Calculated properties

Fr2NbOF5 in I4mm was studied in r2SCAN meta-GGA, where its cell parameter a equals 6.465 Å, its unit cell dimension c equals 9.902 Å, its mass density equals 5.216 g/cc, its average nearest-neighbor distance equals 2.217 Å, its smallest first-neighbour distance of fluorine equals 1.956 Å and its distance from F to its farthest first-shell neighbor equals 2.088 Å.